| compound | case | method | remark | result |
|---|---|---|---|---|
| C2H6 adsorbed on Al-terminated D023-ZrAl3(110) | - | detailed balance with unit sticking on rev-vdW-DF2 | this method missed its lab check on binding energies | base-10 logarithm of the desorption rate constant in s⁻¹ at 200 °C 11.8; base-10 logarithm of the desorption rate constant in s⁻¹ at 300 °C 12.0; base-10 logarithm of the desorption rate constant in s⁻¹ at 400 °C 12.1 |
| pristine (010) surface of β-Ga2O3 | ordered monolayer of the carboxylic acid C5H10O2 (R-COOH → RCOO* + H*, R = butyl, H* on a surface anion), 3-molecule cell, 4.37 molecules/nm² | rev-vdW-DF2 | this kind of calculation missed its lab check; such changes were mostly too negative | work function shift relative to the uncoated surface, from the vacuum potential step in the absence of band bending -1.67 eV |